Simulation summary

* β-Ga2O3 (C2/m) with Bi on 4.17% of the Ga sites (1.6×10²¹ cm⁻³), periodic array of neutral dopants, site beside 6 O, at the undoped r2SCAN lattice, site symmetry m, no spin-orbit coupling: HSE06 on r2SCAN geometries (remark: not checked against measurements) conduction electron group velocity as a fraction of the undoped band's at the filling level for one electron per dopant atom, corrected for folding by the dopant superlattice 0.95, conduction-band unfolding weight at the nominal Fermi energy for one electron per impurity 86 %, relative Bi weight in conduction-band states at the one-electron-per-dopant filling level 2.4 %, wavefunction weight of the undoped conduction band on the replaced atom, at the nominal Fermi level for one electron per impurity atom 2.1 %
* In-substituted GaP (F-43m, 3.12% In occupancy on the Ga site, 7.7×10²⁰ cm⁻³), periodically repeated neutral dopants, lattice constants fixed at the undoped r2SCAN values, no SOC: r2SCAN (remark: not checked against measurements) conduction electron group velocity as a fraction of the undoped band's at the filling level for one electron per dopant atom, corrected for folding by the dopant superlattice 0.98, conduction-band unfolding weight at the nominal Fermi energy for one electron per impurity 97 %, relative In weight in conduction-band states at the one-electron-per-dopant filling level 1.6 %, wavefunction weight of the undoped conduction band on the replaced atom, at the nominal Fermi level for one electron per impurity atom 1.9 %
* BAs (F-43m) with a substitutional zinc concentration of 1.1×10²¹ cm⁻³ (3.12% of the boron sublattice), regularly spaced neutral dopants, constrained to the pristine r2SCAN cell, no SO coupling: LAK on r2SCAN geometries (remark: not checked against measurements) folding-corrected band slope dE/dk at the Fermi surface relative to the undoped band's 0.94, unfolded spectral weight at the Fermi level 71 %, Zn contribution to the band at the Fermi level 8.1 %, wavefunction weight of the undoped band on the replaced atom at k_F 1.4 %
* hexagonal WS₂ (2H, P63/mmc) with 6.25% Te occupancy of the S site (2.3×10²¹ Te atoms/cm³), layered bulk, neutral dopants in a periodic supercell, undoped r2SCAN+rVV10 lattice parameters, without SOC: LAK on r2SCAN+rVV10 geometries (remark: not checked against measurements) conduction electron group velocity as a fraction of the undoped band's at the filling level for one electron per dopant atom, corrected for folding by the dopant superlattice 1.12, conduction-band unfolding weight at the nominal Fermi energy for one electron per impurity 92 %, relative Te weight in conduction-band states at the one-electron-per-dopant filling level 2.8 %, wavefunction weight of the undoped conduction band on the replaced atom, at the nominal Fermi level for one electron per impurity atom 2.6 %
* β-Ga2O3 (C2/m) with Y on 8.33% of the Ga sites (3.2×10²¹ cm⁻³), periodic array of neutral dopants, site beside 6 O, at the undoped r2SCAN lattice, no spin-orbit coupling: LAK on r2SCAN geometries (remark: not checked against measurements) conduction electron group velocity as a fraction of the undoped band's at the filling level for one electron per dopant atom, corrected for folding by the dopant superlattice 0.99, conduction-band unfolding weight at the nominal Fermi energy for one electron per impurity 87 %, relative Y weight in conduction-band states at the one-electron-per-dopant filling level 2.4 %, wavefunction weight of the undoped conduction band on the replaced atom, at the nominal Fermi level for one electron per impurity atom 4.0 %
* wurtzite CdSe (P63mc) with In on 6.25% of the Cd sites (1.1×10²¹ cm⁻³), periodic array of neutral dopants, at the undoped r2SCAN+rVV10 lattice, no spin-orbit coupling: HSE06 on r2SCAN geometries (remark: not checked against measurements; the mass is rough, as the band is strongly mixed) folding-corrected band slope dE/dk at the Fermi surface relative to the undoped band's 0.97
* cubic SrTiO₃ (Pm-3m) doped with Ce on 6.25% of the Sr sites (1.0×10²¹ cm⁻³), periodically repeated neutral dopants, lattice constants fixed at the undoped r2SCAN values, no SOC: LAK on r2SCAN geometries (remark: not checked against measurements; forms that distort the whole host were lower) folding-corrected band slope dE/dk at the Fermi surface relative to the undoped band's 0.98, unfolded spectral weight at the Fermi level 99 %, Ce contribution to the band at the Fermi level 0.6 %, wavefunction weight of the undoped band on the replaced atom at k_F 0.1 %
* substitutionally S-doped InAlP₂ (P-4m2, 6.25% of P sites, 1.4×10²¹ cm⁻³), ordered alloy phase, periodic dopants in the neutral charge state, undoped r2SCAN lattice vectors, spin-orbit effects omitted: LAK on r2SCAN geometries (remark: not checked against measurements) folding-corrected band slope dE/dk at the Fermi surface relative to the undoped band's 1, unfolded spectral weight at the Fermi level 91 %, S contribution to the band at the Fermi level 4.2 %, wavefunction weight of the undoped band on the replaced atom at k_F 2.2 %
* P-substituted CdTe (F-43m, 6.25% P occupancy on the Te site, 9.0×10²⁰ cm⁻³), periodically arranged neutral impurities, cell dimensions from r2SCAN+rVV10 for the undoped crystal, no spin-orbit interaction: r2SCAN (remark: not checked against measurements) folding-corrected band slope dE/dk at the Fermi surface relative to the undoped band's 0.99, unfolded spectral weight at the Fermi level 89 %, P contribution to the band at the Fermi level 8.3 %, wavefunction weight of the undoped band on the replaced atom at k_F 5.2 %
* cubic SrTiO3 (Pm-3m) with W on 3.7% of the Ti sites (6.2×10²⁰ cm⁻³), periodic array of neutral dopants, at the undoped r2SCAN lattice, no spin-orbit coupling: TASK on r2SCAN geometries (remark: not checked against measurements; the mass is rough, as the band is strongly mixed) folding-corrected band slope dE/dk at the Fermi surface relative to the undoped band's 1.01
* GaSb (F-43m) with S on 6.25% of the Sb sites (1.1×10²¹ cm⁻³), periodic array of neutral dopants, at the undoped r2SCAN+rVV10 lattice, no spin-orbit coupling: LAK on r2SCAN geometries (remark: not checked against measurements; the band is ill-defined at some k-points; the mass is rough, as the band is strongly mixed) folding-corrected band slope dE/dk at the Fermi surface relative to the undoped band's 0.89
* Zn-substituted GaP (F-43m, 3.12% Zn occupancy on the Ga site, 7.7×10²⁰ cm⁻³), periodically repeated neutral dopants, lattice constants fixed at the undoped r2SCAN values, no SOC: r2SCAN (remark: not checked against measurements) folding-corrected band slope dE/dk at the Fermi surface relative to the undoped band's 0.99, unfolded spectral weight at the Fermi level 94 %, Zn contribution to the band at the Fermi level 2.7 %, wavefunction weight of the undoped band on the replaced atom at k_F 0.8 %
* P-4m2 phase of InAlP₂ in which zinc substitutes for 12.5% of the indium atoms (1.4×10²¹ dopants per cm³), ordered alloy phase, periodic dopants in the neutral charge state, undoped r2SCAN lattice vectors, spin-orbit effects omitted: r2SCAN (remark: not checked against measurements) folding-corrected band slope dE/dk at the Fermi surface relative to the undoped band's 1, unfolded spectral weight at the Fermi level 89 %, Zn contribution to the band at the Fermi level 5.1 %, wavefunction weight of the undoped band on the replaced atom at k_F 2.2 %
* Te-substituted AlP (F-43m, 1.56% Te occupancy on the P site, 3.8×10²⁰ cm⁻³), periodically repeated neutral dopants, lattice constants fixed at the undoped r2SCAN values, no SOC: r2SCAN (remark: not checked against measurements) folding-corrected band slope dE/dk at the Fermi surface relative to the undoped band's 1.01, unfolded spectral weight at the Fermi level 94 %, Te contribution to the band at the Fermi level 1.7 %, wavefunction weight of the undoped band on the replaced atom at k_F 0.7 %
* Cd-doped 4H-SiC (P6₃mc, 3.0×10²¹ cm⁻³, 6.25% of C sites substituted), ordered array of neutral impurities on hexagonal (h) sites, 4 nearest-neighbor Si, pure host's r2SCAN lattice, local symmetry 3m, spin-orbit coupling neglected: TASK on r2SCAN geometries (remark: not checked against measurements; the structure may be peculiar to so small a cell; another form is close in energy, and other methods may prefer it) band velocity relative to the undoped band's, corrected for the dopant array's band folding, valence band, at the level one hole per dopant would reach 0.73, retained spectral weight of the unfolded valence band at the energy corresponding to one hole per dopant 64 %, valence-band weight on Cd at the depth one hole per dopant would empty the band to 0.3 %, pre-doping valence-band weight on the substituted host atom at the energy reached by one hole per dopant 4.6 %
* substitutionally Ta-doped MgZnO₂ (Pmc21, 6.25% of Mg sites, 1.3×10²¹ cm⁻³), ordered alloy, periodic array of neutral dopants, at the undoped r2SCAN lattice, site symmetry 1, no spin-orbit coupling: HSE06 on r2SCAN geometries (remark: not checked against measurements; another form is close in energy, and other methods may prefer it) folding-corrected band slope dE/dk at the Fermi surface relative to the undoped band's 0.82, unfolded spectral weight at the Fermi level 78 %, Ta contribution to the band at the Fermi level 15 %, wavefunction weight of the undoped band on the replaced atom at k_F 0.6 %
* MgZnO2 (Pmc21) with Sb on 6.25% of the Mg sites (1.3×10²¹ cm⁻³), ordered alloy, periodic array of neutral dopants, at the undoped r2SCAN lattice, site symmetry m, no spin-orbit coupling: TASK on r2SCAN geometries (remark: not checked against measurements; another form is close in energy, and other methods may prefer it; the mass is rough, as the band is strongly mixed) folding-corrected band slope dE/dk at the Fermi surface relative to the undoped band's 0.58
* ZnO (P63mc) with Sc on 1.39% of the Zn sites (5.9×10²⁰ cm⁻³), periodic array of neutral dopants, at the undoped r2SCAN lattice, no spin-orbit coupling: r2SCAN (remark: not checked against measurements) folding-corrected band slope dE/dk at the Fermi surface relative to the undoped band's 0.99, unfolded spectral weight at the Fermi level 99 %, Sc contribution to the band at the Fermi level 0.5 %, wavefunction weight of the undoped band on the replaced atom at k_F 0.6 %
* germanium-doped P6₃mc InN with 1.39% substitution on the indium sublattice (4.5×10²⁰ dopant atoms/cm³), periodically repeated neutral dopants, lattice constants fixed at the undoped r2SCAN values, no SOC: r2SCAN (remark: not checked against measurements) folding-corrected band slope dE/dk at the Fermi surface relative to the undoped band's 1, unfolded spectral weight at the Fermi level 98 %, Ge contribution to the band at the Fermi level 0.5 %, wavefunction weight of the undoped band on the replaced atom at k_F 0.6 %
* GaN (space group P63mc) doped with 1.2×10²¹ cm⁻³ Ti (2.78% of the Ga sublattice), dopants neutral and periodically arranged, cell fixed at undoped r2SCAN, Wyckoff site symmetry m, no SOC: TASK on r2SCAN geometries (remark: not checked against measurements; another form is close in energy, and other methods may prefer it; dopant states pin the Fermi level, so the carrier count is an estimate) conduction electron group velocity as a fraction of the undoped band's at the filling level for one electron per dopant atom, corrected for folding by the dopant superlattice 0.95, conduction-band unfolding weight at the nominal Fermi energy for one electron per impurity 91 %, relative Ti weight in conduction-band states at the one-electron-per-dopant filling level 5.8 %, wavefunction weight of the undoped conduction band on the replaced atom, at the nominal Fermi level for one electron per impurity atom 1.0 %
* antimony-doped Ga₂O₃ in the α (R-3c) phase (Sb on 3.12% of Ga sites, 1.3×10²¹ Sb atoms per cm³), periodically repeated neutral dopants, lattice constants fixed at the undoped r2SCAN values, no SOC: r2SCAN (remark: not checked against measurements) conduction electron group velocity as a fraction of the undoped band's at the filling level for one electron per dopant atom, corrected for folding by the dopant superlattice 0.94, conduction-band unfolding weight at the nominal Fermi energy for one electron per impurity 86 %, relative Sb weight in conduction-band states at the one-electron-per-dopant filling level 2.4 %, wavefunction weight of the undoped conduction band on the replaced atom, at the nominal Fermi level for one electron per impurity atom 1.6 %
* Ga-substituted InP (F-43m, 3.12% Ga occupancy on the In site, 6.1×10²⁰ cm⁻³), periodically arranged neutral impurities, cell dimensions from r2SCAN+rVV10 for the undoped crystal, no spin-orbit interaction: r2SCAN (remark: not checked against measurements) conduction electron group velocity as a fraction of the undoped band's at the filling level for one electron per dopant atom, corrected for folding by the dopant superlattice 1, conduction-band unfolding weight at the nominal Fermi energy for one electron per impurity 99 %, relative Ga weight in conduction-band states at the one-electron-per-dopant filling level 1.9 %, wavefunction weight of the undoped conduction band on the replaced atom, at the nominal Fermi level for one electron per impurity atom 1.9 %
* α-Ga₂O₃ (R-3c) doped with Nb on 1.56% of the Ga sites (6.5×10²⁰ cm⁻³), periodically repeated neutral dopants, lattice constants fixed at the undoped r2SCAN values, no SOC: LAK on r2SCAN geometries (remark: not checked against measurements; dopant states pin the Fermi level, so the carrier count is an estimate) conduction electron group velocity as a fraction of the undoped band's at the filling level for one electron per dopant atom, corrected for folding by the dopant superlattice 0.99, conduction-band unfolding weight at the nominal Fermi energy for one electron per impurity 98 %, relative Nb weight in conduction-band states at the one-electron-per-dopant filling level 0.4 %, wavefunction weight of the undoped conduction band on the replaced atom, at the nominal Fermi level for one electron per impurity atom 0.9 %
* cubic diamond (Fd-3m) with 1.56% substitution of C by Ge (dopant density 2.8×10²¹ cm⁻³), periodically repeated neutral dopants, lattice constants fixed at the undoped r2SCAN values, no SOC: r2SCAN (remark: not checked against measurements) conduction electron group velocity as a fraction of the undoped band's at the filling level for one electron per dopant atom, corrected for folding by the dopant superlattice 0.98, conduction-band unfolding weight at the nominal Fermi energy for one electron per impurity 89 %, relative Ge weight in conduction-band states at the one-electron-per-dopant filling level 2.4 %, wavefunction weight of the undoped conduction band on the replaced atom, at the nominal Fermi level for one electron per impurity atom 1.6 %